First-principles data

ordered Cd0.25Hg0.5Zn0.25Te (Pmm2, #25) (uniaxial ε_[001] = +2.4%, ε⊥ = 0) was studied in MACE-MPA-0+D3(BJ) (machine-learned potential), where its energy difference ΔE with respect to the unstrained lattice equals 3.033 meV per atom and its applied uniaxial stress (σ > 0 for tension) equals 1.199 GPa.

Within Stillinger-Weber (force field), Zn2SSe (P-4m2) (+2% biaxial strain in the (001) plane, other dimensions held) is found to have an energy difference ΔE with respect to the unstrained lattice of 9.115 meV per atom and a mean biaxial stress (tension positive) of 3.289 GPa.

Within PET-OMat-S (machine-learned potential), Al4PAs3 (P-43m) (+2% uniaxial strain along [001]) is found to have an energy difference ΔE with respect to the unstrained lattice of 2.282 meV per atom and an applied uniaxial stress (σ > 0 for tension) of 1.610 GPa.

Within PET-OMat-S (machine-learned potential), ordered ZnSe0.5Te0.5 (R3m, #160) (+1.5% (0001) biaxial strain) is found to have an energy difference ΔE with respect to the unstrained lattice of 3.686 meV per atom and a mean biaxial stress (tension positive) of 1.429 GPa.

Within GGA-PBE, ordered SrHf0.5Zr0.5O3 (I4/m, #87) (under biaxial strain of -3% in the (110) plane, other dimensions fixed) is found to have an energy difference ΔE with respect to the unstrained lattice of 34.62 meV per atom and a mean biaxial stress (tension positive) of -13.94 GPa.

Within MACE-MPA-0 (machine-learned potential), TaWCo6 (P-6m2, #187) (+0.75% (0001) biaxial strain) is found to have an energy difference ΔE with respect to the unstrained lattice of 1.955 meV per atom and a mean biaxial stress (tension positive) of 3.462 GPa.

NbMoPt4Si6 (Pm, #6) (uniaxially strained by -0.5% along [010]) was studied in MACE-MPA-0 (machine-learned potential), where its energy difference ΔE with respect to the unstrained lattice equals 0.192 meV per atom and its applied uniaxial stress (σ > 0 for tension) equals -0.818 GPa.

Within PET-MAD-S 1.6 (machine-learned potential), zinc-blende Si0.5Ge0.5 (+3.6% (110) biaxial strain) is found to have an energy difference ΔE with respect to the unstrained lattice of 28.64 meV per atom and a mean biaxial stress (tension positive) of 5.639 GPa.